When a (100)-oriented BeHgZn3Te5 surface [Imm2] (6.4 Å slab) is calculated with PBEsol, the surface energy γ is 0.3 J/m^2.
We ran HSE06 on a (100)-oriented Zr4NbN4 surface [I4/m] (14.1 Å slab) (remark: doubtful: it includes the strain energy of another functional's geometry) and found that its surface energy γ is 2.2 J/m^2.
We ran MEAM (force field) on a (001)-oriented PdNi surface [C2/m] (17.3 Å slab) and found that its surface energy γ is 1.8 J/m^2.
When a (010)-oriented baddeleyite-type ScOF surface (7.7 Å slab) is calculated with r2SCAN, the surface energy γ is 2.2 J/m^2.
When a (010)-oriented Sr2AuIn3 surface [Cm] (4.9 Å slab) is calculated with r2SCAN+SOC (remark: doubtful: it includes the strain energy of another functional's geometry), the surface energy γ is 0.8 J/m^2.
We ran HSE06 on a (110)-oriented MgSc3In2 surface [P4/mmm] (5.0 Å slab) (remark: doubtful: it includes the strain energy of another functional's geometry) and found that its surface energy γ is 1.1 J/m^2.
We ran PET-MAD-S 1.6 (machine-learned potential) on a (110)-oriented KTaN2 surface [I-42d] (6.1 Å slab) and found that its surface energy γ is 1.8 J/m^2.
When a (110)-oriented MgPd2Ga surface [Fm-3m] (4.4 Å slab) is calculated with CHGNet 0.3.0 (machine-learned potential), the surface energy γ is 0.4 J/m^2.
We ran PBEsol on the (100) surface of YVGe [P4/nmm] (3.9 Å film) and found that its surface energy γ is 1.8 J/m^2.
We ran LDA on a (11-20)-oriented NaRhS2 surface [P-3m1] (5.4 Å slab) (remark: doubtful: it includes the strain energy of another functional's geometry) and found that its surface energy γ is 1.2 J/m^2.
When a (100)-oriented Ba4PBiO surface [I4mm] (12.8 Å slab) is calculated with r2SCAN, the surface energy γ is 0.6 J/m^2.
When the (11-20) surface of FeCo7 [P-6m2] (6.1 Å film) is calculated with HSE06 (remark: doubtful: it includes the strain energy of another functional's geometry), the surface energy γ is 1.4 J/m^2.
We ran r2SCAN+D3(BJ)-ATM+SOC on a (100)-oriented Sc5AsSe5 surface [C2/m] (11.4 Å slab) (remark: doubtful: it includes the strain energy of another functional's geometry) and found that its surface energy γ is 1.5 J/m^2.
When the (001) surface of In4SnTe5 [I4/mmm] (15.5 Å film) is calculated with PBEsol, the surface energy γ is 0.3 J/m^2.
When a (100)-oriented FrLiPo surface [P4/nmm] (15.4 Å slab) is calculated with r2SCAN+SOC (remark: doubtful: it includes the strain energy of another functional's geometry), the surface energy γ is 0.2 J/m^2.
We ran EAM (force field) on a (100)-oriented Ni7Al surface [I4/mmm] (8.7 Å slab) and found that its surface energy γ is 2.0 J/m^2.